DFT results

Task: estimate the r2SCAN+rVV10 result for an ordered Cd0.25Zn0.75Te(1 1 0) slab (I-42m).
Answer: semilocal ionisation energy 5.38 eV and semilocal electron affinity 3.66 eV

Task: estimate the r²SCAN result for a ZrSnO4(1 1 -1) slab (P2/c) (remark: about 0.4 eV less on a face of like energy).
Answer: semilocal ionisation energy 7.67 eV and semilocal electron affinity 3.52 eV

Q: What does r2SCAN+rVV10 give for a SiSe(1 0 0) slab (Pnma)?
A: The semilocal ionisation energy is 4.62 eV and the semilocal electron affinity is 4.20 eV.

Q: What does r²SCAN give for a zincblende MgSe(1 1 0) slab?
A: The semilocal ionisation energy is 6.56 eV and the semilocal electron affinity is 3.25 eV.

Task: estimate the r2SCAN+rVV10 result for the (001) surface of Sr3Ga2O6 (P21).
Answer: semilocal ionisation energy 5.33 eV and semilocal electron affinity 2.14 eV

Q: What does r2SCAN+rVV10 give for an AlAsO3(11-20) slab (R-3)?
A: The semilocal ionisation energy is 6.90 eV and the semilocal electron affinity is 2.70 eV.

Task: estimate the r²SCAN result for a MgAlON(0 1 0) slab (Pca2_1) (against: water).
Answer: semilocal ionisation energy 4.26 eV and semilocal electron affinity 0.68 eV

Task: estimate the r2SCAN+rVV10 result for a Na3SbSe3(1 0 0) slab (P2_13) (atoms: as cut).
Answer: semilocal ionisation energy 4.81 eV and semilocal electron affinity 2.48 eV

Q: What does r2SCAN+rVV10 give for an AgBi5Nb4O18(1 5 1) slab (Cm) (remark: from the mean of two unlike faces)?
A: The semilocal ionisation energy is 6.33 eV and the semilocal electron affinity is 3.94 eV.

Task: estimate the r²SCAN result for a NaCuTe(0 0 1) slab (P4/nmm).
Answer: semilocal ionisation energy 2.89 eV and semilocal electron affinity 1.70 eV

Q: What does r2SCAN+rVV10 give for a Ti3GeO8(1 0 0) slab (Cmmm)?
A: The semilocal ionisation energy is 7.57 eV and the semilocal electron affinity is 5.62 eV.

Q: What does r²SCAN give for a Sr2ZrO4(1 1 1) slab (Pbam) (atoms: as cut)?
A: The semilocal ionisation energy is 5.69 eV and the semilocal electron affinity is 1.62 eV.

Q: What does r2SCAN+rVV10 give for an AgIn3Sb2Te2(1 1 4) slab (P-4m2)?
A: The semilocal ionisation energy is 4.78 eV and the semilocal electron affinity is 4.53 eV.

Task: estimate the r2SCAN+rVV10 result for an ordered Mg0.2Hg0.8Te(1 0 0) slab (I-4).
Answer: semilocal ionisation energy 4.94 eV and semilocal electron affinity 4.58 eV

Q: What does r2SCAN+rVV10 give for an Ag2MgGeO4(1 0 2) slab (I-4) (atoms: as cut)?
A: The semilocal ionisation energy is 5.60 eV and the semilocal electron affinity is 4.84 eV.

Q: What does r2SCAN+rVV10 give for a K2Sr(SeO4)2(0001) slab (R-3m) (against: water) (remark: the crystal distorts in a learned potential)?
A: The semilocal ionisation energy is 5.63 eV and the semilocal electron affinity is 0.88 eV.

Q: What does r2SCAN+rVV10 give for a Cs2NaVO4(1 0 0) slab (P2_1/m)?
A: The semilocal ionisation energy is 4.90 eV and the semilocal electron affinity is 0.54 eV.

Task: estimate the r2SCAN+D3 result for a LiBC(0001) slab (P6_3/mmc).
Answer: semilocal ionisation energy 1.60 eV and semilocal electron affinity 0.51 eV

Task: estimate the r2SCAN+rVV10 result for the (010) surface of orthorhombic ZnGeN2 (Pna21) (atoms: as cut).
Answer: semilocal ionisation energy 6.08 eV and semilocal electron affinity 3.78 eV

Q: What does r2SCAN+rVV10 give for a RbAu(SeO4)2(0 0 1) slab (C2/m) (against: CdTe)?
A: The semilocal ionisation energy is 6.19 eV and the semilocal electron affinity is 4.37 eV.

Task: estimate the r2SCAN+rVV10 result for a Bi3InTa4O16(1 0 0) slab (P2) (against: CdTe).
Answer: semilocal ionisation energy 5.39 eV and semilocal electron affinity 2.17 eV

Q: What does r²SCAN give for the (010) surface of diopside (CaMgSi2O6) (C2/c)?
A: The semilocal ionisation energy is 7.65 eV and the semilocal electron affinity is 1.70 eV.

Q: What does r²SCAN give for a BeZnSi2As4(1 1 0) slab (I-4)?
A: The semilocal ionisation energy is 5.33 eV and the semilocal electron affinity is 3.90 eV.

Task: estimate the r2SCAN+rVV10 result for the (010) surface of Ag2CdGeS4 (Pmn21) (atoms: as cut, against: InP).
Answer: semilocal ionisation energy 5.24 eV, semilocal electron affinity 4.18 eV, barrier for electrons from InP without a hybrid 0.14 eV, barrier for holes from InP without a hybrid -0.14 eV and limiting barrier from InP without a hybrid -0.14 eV

Q: What does r2SCAN+rVV10 give for an orthorhombic LaScO3(0 1 0) slab (against: InP)?
A: The semilocal ionisation energy is 4.62 eV and the semilocal electron affinity is 0.12 eV.

Q: What does r²SCAN give for the (20-1) surface of Y2GeO5 (C2/c) (against: InP)?
A: The semilocal ionisation energy is 6.86 eV and the semilocal electron affinity is 2.16 eV.

Q: What does r2SCAN+rVV10 give for the (111) surface of Li2O (Fm-3m)?
A: The semilocal ionisation energy is 4.13 eV and the semilocal electron affinity is -1.57 eV.

Task: estimate the r²SCAN result for the (001) surface of Y2Ti2O5S2 (I4/mmm).
Answer: semilocal ionisation energy 6.53 eV

Task: estimate the r2SCAN+rVV10 result for a NaGaGeS4(1 0 0) slab (P2_1/c).
Answer: semilocal ionisation energy 6.90 eV and semilocal electron affinity 3.85 eV

Q: What does r2SCAN+rVV10 give for a calcium ferrite-type CaAl2O4(0 0 1) slab (remark: about 2.4 eV less on a face of like energy)?
A: The semilocal ionisation energy is 6.91 eV and the semilocal electron affinity is 1.46 eV.

Task: estimate the r2SCAN+rVV10 result for a Ba3SrTi4O12(1 0 0) slab (I4mm) (atoms: as cut, against: Si).
Answer: semilocal ionisation energy 4.84 eV, semilocal electron affinity 2.59 eV, barrier for electrons from silicon without a hybrid 1.98 eV, barrier for holes from silicon without a hybrid -0.47 eV and limiting barrier from silicon without a hybrid -0.47 eV

Task: estimate the r²SCAN result for a Hg2Nb2O7(2 1 1) slab (Fd-3m).
Answer: semilocal ionisation energy 7.90 eV and semilocal electron affinity 6.85 eV